Simulation summary

HPRbSc in P6_3mc, No. 186
functional: r2SCAN
mass density: 2.580 g cm⁻³
average nearest-neighbor distance ⟨d_NN⟩: 2.311 Å
a: 4.265 Å
cell length c: 13.27 Å
mean first-shell distance ⟨R⟩ for the Sc site: 1.932 Å

Ag2Rh3Zn in P4/mmm, No. 123
functional: LAK
magnetization M: 0.35 μ_B/atom

Si2Sn in Imm2, No. 44
functional: rMGGAC
computed energy gap: 0.81 eV

Ba3Cd3SbAs2H3 in R3
functional: TM
ΔH_f: -0.68 eV/atom

BiLiNa2 in P6_3/mmc, No. 194, in the unit cell of Na2LiSb
functional: HSE06
computed energy gap: 0.60 eV

In2P4SiZn in I-42m, No. 121
functional: B3LYP+SOC
remark: without LO-TO splitting
highest Γ-point phonon frequency: 433 cm⁻¹

As4HgMgSi2 in I-4, No. 82
functional: r2SCAN
computed energy gap: 1.14 eV

ScW4Zr in F-43m, No. 216, -1.5% isotropic strain within the (111) plane
functional: r2SCAN
V/N: 18.1 Å3/atom

Au2NiZn in P4/mmm, No. 123
functional: PBEsol
⟨ρλ⟩ (orientational average): 17.43 10⁻¹⁶ Ω m²
product of resistivity and electron mean free path in the ab plane: 14.41 10⁻¹⁶ Ω m²
ρ_0 × λ (∥ c): 30.06 10⁻¹⁶ Ω m²
Hill-averaged Poisson ratio: 0.361
aggregate compressional wave velocity V_P: 4.027 km/s
transverse acoustic velocity v_T in polycrystalline form: 1.877 km/s

Be3Cd3S5Se in P3m1, No. 156
functional: r2SCAN
directional harmonic mean hole mass ⟨1/m_h*⟩⁻¹: 0.641 m0

Ag4SiGeSe6 in Cm
functional: r2SCAN
lowest optical phonon frequency at Γ (imaginary shown as negative): 14.37 cm⁻¹

CoGa4Ge4Ni3 in I-42m, No. 121, -3.6% [110] uniaxial strain, lateral dimensions fixed
functional: PET-OMat-S (machine-learned potential)
remark: without LO-TO splitting
highest Γ-point phonon frequency: 274 cm⁻¹